Simulation summary

We ran vdW-DF2 on delta′-dititanium nitride (I4_1/amd, no. 141) and found that its density of states within about 0.4 eV of the Fermi energy is 0.542 states/eV per atom.
We ran DFT (r2SCAN) on Sn3Pd4La2Ge (C222, no. 21) and found that its density of states within about 0.4 eV of the Fermi energy is 0.533 states/eV per atom.
We ran HISS on Nb4Ta8Si4C15P (P3m1, no. 156) and found that its density of states within about 0.4 eV of the Fermi energy is 0.274 states/eV per atom.
We ran hybrid DFT (HSE06) on Al4Ba7Ge9 (Fmm2, no. 42) and found that its density of states within about 0.4 eV of the Fermi energy is 0.267 states/eV per atom.
We ran hybrid DFT (HSE06) on a neutral O vacancy in Zr4CO (Pnc2) (24-atom cell) and found that its density of states within about 0.4 eV of the Fermi energy is 0.531 states/eV per atom.
We ran DFT (r2SCAN) on a neutral vacant Tc site (VTc) in TcCaF6 (Fm-3m, no. 225) (supercell size: 32 atoms) (remark: doubtful: the average over energy may be far from the value at the Fermi level itself, and can even change the other way) and found that its density of states within about 0.4 eV of the Fermi energy is 1.309 states/eV per atom.
When AlZr6C4 (P2_1/m, no. 11) is calculated with DFT (PBEsol), the density of states within about 0.4 eV of the Fermi energy is 0.363 states/eV per atom.
When MnFeZrSi2 (I-4m2) is calculated with DFT (LDA), the density of states within about 0.4 eV of the Fermi energy is 0.752 states/eV per atom, the spin polarization around the Fermi energy is -30.29 % and the largest on-site spin moment is 2.129 μ_B.
When Ni on the Si site (NiSi) (site 4 of 6) in Co3Ru5Ge2Si6 (P4mm, no. 99) (8.33% Ni substitution) is calculated with DFT (PBEsol), the density of states within about 0.4 eV of the Fermi energy is 0.510 states/eV per atom, the total spin magnetic moment of the cell is 0.000 μ_B and the largest on-site spin moment is 0.000 μ_B.
We ran optB88-vdW on a neutral In-on-Sb antisite (next to 3 Ga and 1 In) in InGa3AsSb3 (R3m) (32-atom cell) and found that its density of states within about 0.4 eV of the Fermi energy is 0.176 states/eV per atom.
We ran DFT (r2SCAN) on Li substituting for Co in V3Co (Pm-3n) (1 in 8) and found that its density of states within about 0.4 eV of the Fermi energy is 0.983 states/eV per atom.
When In on the Cu site (InCu) in CuLaO3 (R-3c, no. 167) (on 1 of 8 sublattice sites) is calculated with r2SCAN+SOC, the density of states within about 0.4 eV of the Fermi energy is 0.257 states/eV per atom.
When CaRhBi2 (P4/nmm) is calculated with TM, the density of states within about 0.4 eV of the Fermi energy is 0.608 states/eV per atom.
When Hg substituting for Ag in CrAg3Se4 (P-43m) (1 in 12) is calculated with DFT (r2SCAN), the density of states within about 0.4 eV of the Fermi energy is 0.489 states/eV per atom, the spin polarization around the Fermi energy is 36.47 %, the total spin magnetic moment of the cell is 5.685 μ_B and the largest on-site spin moment is 2.255 μ_B.
When Se on the P site (SeP) in Pt2YSrP2 (P-3m1, no. 164) (on 1 of 8 sublattice sites) is calculated with BEEF-vdW, the density of states within about 0.4 eV of the Fermi energy is 0.289 states/eV per atom.
We ran hybrid DFT (HSE06) on a neutral vacant Si site (VSi) in Nb5SiAs2 (C2/c, no. 15) (supercell size: 32 atoms) and found that its density of states within about 0.4 eV of the Fermi energy is 0.400 states/eV per atom.
We ran MS1 on Co on the Fe site (CoFe) in Al3FeSi2 (I4cm, no. 108) (on 1 of 4 sublattice sites) and found that its density of states within about 0.4 eV of the Fermi energy is 0.231 states/eV per atom.
We ran N12 on a neutral vacant Cu site (VCu) (9-fold site) in CuLaMg (P-62m, no. 189) (supercell size: 27 atoms) and found that its density of states within about 0.4 eV of the Fermi energy is 1.023 states/eV per atom.
When CuCa4 (Pm-3m, no. 221) is calculated with hybrid DFT (HSE06) (remark: doubtful), the density of states within about 0.4 eV of the Fermi energy is 0.795 states/eV per atom.
When vanadium at a substitutional site in α-cobalt (P6_3/mmc, no. 194) (on 1 of 36 sublattice sites) is calculated with DFT (r2SCAN) (remark: doubtful), the density of states within about 0.4 eV of the Fermi energy is 0.816 states/eV per atom, the spin polarization around the Fermi energy is -65.78 %, the total spin magnetic moment of the cell is 56.46 μ_B and the largest on-site spin moment is 1.769 μ_B.
When Ir2Ba (P4_332, no. 212) is calculated with TASK, the density of states within about 0.4 eV of the Fermi energy is 0.561 states/eV per atom.
We ran WC on titanium monosilicide (Cmmm, no. 65) and found that its density of states within about 0.4 eV of the Fermi energy is 0.611 states/eV per atom.
We ran DFT (r2SCAN) on Zn substituting for Cu in SrCu2O3 (Cmmm) (1 in 12) and found that its density of states within about 0.4 eV of the Fermi energy is 0.287 states/eV per atom.
When Cl on the O site (ClO) (site 2 of 3) in Ru2Ba3O7 (I4/mmm, no. 139) (7.14% Cl substitution) is calculated with DFT (PBEsol), the density of states within about 0.4 eV of the Fermi energy is 0.599 states/eV per atom, the spin polarization around the Fermi energy is 2.42 %, the total spin magnetic moment of the cell is 1.911 μ_B and the largest on-site spin moment is 1.006 μ_B.
We ran r2SCAN+SOC on Al3NiRh2Zr2Hf (Cm, no. 8) and found that its density of states within about 0.4 eV of the Fermi energy is 0.518 states/eV per atom.
When a neutral Ti-on-Ta antisite defect (TiTa) in Co2TaTi (P4/mmm, no. 123) (supercell size: 32 atoms) is calculated with hybrid DFT (HSE06), the density of states within about 0.4 eV of the Fermi energy is 0.334 states/eV per atom.
When neutral interstitial O (O_{i}) in Ga3ZnY3Ge2 (P31m, no. 157) (supercell size: 27 atoms) is calculated with vdW-DF3-opt2, the density of states within about 0.4 eV of the Fermi energy is 0.386 states/eV per atom.
When Ga on the Co site (GaCo) (next to 4 Co, 4 Pd and 4 Pt) in PdPt3Co4 (P4/mmm, no. 123) (6.25% Ga substitution) is calculated with DFT (r2SCAN), the density of states within about 0.4 eV of the Fermi energy is 0.790 states/eV per atom, the spin polarization around the Fermi energy is -61.74 %, the total spin magnetic moment of the cell is 36.36 μ_B and the largest on-site spin moment is 2.220 μ_B.
We ran DFT (PBEsol) on Zn on the Ti site (ZnTi) in L12 Co3Ti (on 1 of 8 sublattice sites) and found that its density of states within about 0.4 eV of the Fermi energy is 1.238 states/eV per atom, its spin polarization around the Fermi energy is -52.88 %, its total spin magnetic moment of the cell is 23.16 μ_B and its largest on-site spin moment is 1.189 μ_B.
When a neutral Al-on-Ca antisite defect (AlCa) (next to 12 Al, 1 Ca and 3 Y) in Al8YCa3 (P3m1, no. 156) (supercell size: 36 atoms) is calculated with DFT (PBEsol), the density of states within about 0.4 eV of the Fermi energy is 0.534 states/eV per atom.
We ran DFT (PBEsol) on a neutral Sc vacancy in Sc2TeSe (P-6m2) (36-atom cell) and found that its density of states within about 0.4 eV of the Fermi energy is 0.694 states/eV per atom.
When a neutral Cu-on-Al antisite defect (CuAl) (next to 4 Al and 8 Cu) in Al4GaCu7 (P-1, no. 2) (supercell size: 24 atoms) is calculated with HISS, the density of states within about 0.4 eV of the Fermi energy is 0.180 states/eV per atom.